[r2SCAN+U] KMoO2 (R-3m): modulus of rigidity = 57 GPa, E-modulus = 146 GPa